Within RPBE + Boltzmann transport with electron-phonon scattering, rocksalt lanthanum antimonide (remark: the same calculation in r2SCAN missed its lab check; without dispersion, so weakly bound layers or chains may lie too far apart) is found to have a resistivity due to electron-phonon scattering at 295 K of 80.3 μΩ·cm and a phonon-limited electron mean free path at 295 K, calculated as ρλ divided by the phonon-limited resistivity of 21.1 nm.
tetragonal (P42/nmc) Hf₀.₅Zr₀.₅O₂ co-doped with Y on 6.25% and Sc on 6.25% of the cation sites, with compensating vacancies on 3.12% of the O sites (fully relaxed, single Hf₁₄Zr₁₄Y₂Sc₂O₆₂ SQS) was studied in r2SCAN+rVV10 (remark: the tetragonal cell is distorted, and is tetragonal only on average), where its density ρ equals 7.858 g/cc and its effective polar-mode frequency equals 241 cm⁻¹.
gaseous WF2(NH2) (name: amidodifluorotungsten) was studied in PBE0-D3(BJ)//ωB97X-D3(BJ) (remark: a ground state's spin is unsure), where its ΔE_elec (quartet − doublet) equals -0.15 eV.
a bilayer of α-In2Se3-type Ga2S3 (fourfold side down) sliding from AbBcA BaAcB to AbBcA CbBaC stacking (stacking written from the bottom layer up, anion sites capitalized) was studied in rev-vdW-DF2 (remark: not checked against measurements; sensitive to the choice of valence shells), where its interlayer binding energy (in AbBcA BaAcB stacking) equals 16.54 meV/Å² and its peak interlayer shear stress (out of AbBcA BaAcB stacking) equals 315 MPa.
Within transition-state theory on r2SCAN+rVV10, the reaction O-H* + MoCp2H2 → O-MoH2(C5H5)* + CpH (MoCp2H2 = bis(cyclopentadienyl)dihydridomolybdenum) at a full inhibitor layer of (dimethylamino)trimethylsilane (bound by SiMe3(NMe2) + H* → SiC3H9* + C2H7N; 2.7 per nm²), less one molecule per cell, on OH-terminated amorphous Al₂O₃ (7.2 OH nm⁻²) (1.11 nm² supercell, gas pressure 10 Pa) (remark: not checked against measurements; one patch of a glass that a learned potential made; the slab has a lower form; with estimated vibrations) is found to have a log10 of the net turnover frequency in s⁻¹ at 150 °C, neglecting competing reactions of -17.0, a log10 of the net turnover frequency in s⁻¹ at 250 °C, neglecting competing reactions of -13.9 and a log10 of the net turnover frequency in s⁻¹ at 350 °C, neglecting competing reactions of -11.8.
LiGe (space group I4₁/amd) (r2SCAN-relaxed structure) was studied in HSE06 + Boltzmann transport with a constant mean free path (remark: the same calculation in r2SCAN missed its lab check), where its apparent Hall density at T = 295 K based on the magnitude of the average R_H equals 1.21 ×10²² cm⁻³ and its Hall mobility at 295 K divided by the mean free path in nm equals 2.73 cm²/(V s).
Within PBE0-D3(BJ), the gas-phase reaction Rh(EtCp)(cod) + H2 → RhH(cod) + EtCpH (cod: 1,5-cyclooctadiene) is found to have an absolute value of the TS imaginary frequency of 1120 cm⁻¹, a H···H separation in the TS geometry for the bond undergoing cleavage of 1.171 Å, a d(Rh-C) of the breaking bond in the transition state of 2.732 Å, a forming C-H bond length in the transition state of 1.431 Å and a forming Rh-H bond length in the transition state of 1.630 Å.
gaseous ZrCl3(Me-amd) (name: trichloro(N,N'-dimethylacetamidinato)zirconium) was studied in B2GP-PLYP-D3(BJ)//ωB97X-D3(BJ) (remark: not checked against measurements), where its vertical IP equals 8.73 eV, its IP_ad equals 8.30 eV, its electron affinity (vertical) equals 0.32 eV, its EA_ad equals 0.70 eV and its anion VDE equals 1.00 eV.
SiHCl* → SiCl* + H* on Si-terminated TiSi(210) (b < c < a) was studied in optB88-vdW//rev-vdW-DF2 (remark: not checked against measurements), where its ΔE of reaction with adsorbates at infinite separation equals 0.20 eV.
cyclo[C(CH₂)CHCHCHCH]* + O* → cyclo[C(CH)CHCHCHCH]* + OH* on Ir(211) was studied in harmonic transition-state theory on RPBE//rev-vdW-DF2, where its 200 °C forward rate constant per site at unit coverages, log10(k/s⁻¹) equals -5.7, its 300 °C forward rate constant per site at unit coverages, log10(k/s⁻¹) equals -2.5, its 400 °C forward rate constant per site at unit coverages, log10(k/s⁻¹) equals -0.2 and its log10 of the reverse rate coefficient in s⁻¹ per surface site at 300 °C, for unit coverages of the reacting species equals 2.5.
the gas-phase reaction Sn(vinyl)4 → SnH(vinyl)3 + C2H2 was studied in transition-state theory on ωB97M-V//PBE0-D3(BJ) (remark: not checked against measurements), where its log10 of the first-order rate coefficient at the high-pressure limit, in s⁻¹, at 200 °C equals -23.9, its log10 of the first-order rate coefficient at the high-pressure limit, in s⁻¹, at 300 °C equals -17.3 and its log10 of the first-order rate coefficient at the high-pressure limit, in s⁻¹, at 400 °C equals -12.7.
F on O's site in amorphous In-Zn oxide (In:Zn = 2:1) (at an O site originally bonded to Zn at 2.07 Å, Zn at 2.10 Å, In at 2.17 Å, In at 2.32 Å, Fermi level at the conduction band minimum, against ½F2 and ½O2) was studied in HISS (remark: a learned potential made the glass; not checked against measurements; one site in one model; includes a lasting rearrangement of the glass), where its E_f (q = -1) equals 0.92 eV.
polar orthorhombic ZrO₂ with Ge substituting for 6.25% of the cations (Zr₃₀Ge₂O₆₄ SQS (one configuration), (001) film strained biaxially by -2%, collective polarization reversal with role reversal of polar and spacer layers) was studied in PBEsol (remark: not checked against measurements), where its barrier height for polarization switching equals 21.4 meV per formula unit, its energy difference between the reversed and initial states at fixed dopant positions equals 0.0 meV per formula unit and its spontaneous polarization P_s (half the switched charge along c) equals 52.1 μC/cm².
Within CCSD(T)//PBE0-D3(BJ), the gas-phase reaction IrCp(CO)(PMe3) → IrCp(CO) + PMe3 (remark: not checked against measurements; a ground state's spin is unsure) is found to have a bond dissociation enthalpy (BDE) at 298 K of 311.6 kJ mol⁻¹.
Within PBEsol on r2SCAN+rVV10 geometries, the short-circuited Pt/PbTiO₃/Pt heterostructure (tetragonal P4mm film, all layers (001)-oriented) (17 cation planes thick, ending in TiO2, fcc Pt strained to fit the film, abrupt single-domain model, with Hf in place of all the outermost cations at its top interface, polarized toward the top interface) (remark: not checked against measurements; a band edge may be pinned at the Fermi level) is found to have a change in electron barrier height at the top interface relative to the stoichiometric interface of 1.28 eV.
the product complex of the gas-phase silylation Ru(MeCp)2 + SiH4 → Ru(MeCp)(SiH3) + MeCpH (singlet; MeCpH: 1-methylcyclopentadiene) was studied in ωB97X-D3(BJ), where its H–C distance (bond formed in the reaction) equals 1.10 Å and its H–C Mayer BO (bond made in the reaction) equals 0.94.